Simulation summary

compound  system  method  remark  result
Hf0.5Zr0.5O2 (polar orthorhombic, No. 29) doped with Ba and W on 6.25% and 6.25% of the cation sites respectively  zero stress, one Hf14Zr14Ba2W2O64 special quasirandom structure (SQS)  r2SCAN+rVV10  -  effective coordination number of W 5.7; average bond distance of W to its bonded neighbors 1.932 Å; effective coordination number of O 3.1; average bond distance of O to its bonded neighbors 2.114 Å
anatase TiO2 supercell of 16 formula units with 1 Be and 1 W substituting for Ti  most stable configuration found, fully relaxed cell, P1 symmetry  r2SCAN+rVV10  not checked against measurements  effective coordination number of W 5.3; greatest distance of any W atom from its ideal site 0.21 Å; average length of the bonds to beryllium 1.567 Å; shortest nearest-neighbour bond length at Be sites 1.558 Å; effective coordination number of Be 3; greatest distance of any Be atom from its ideal site 0.87 Å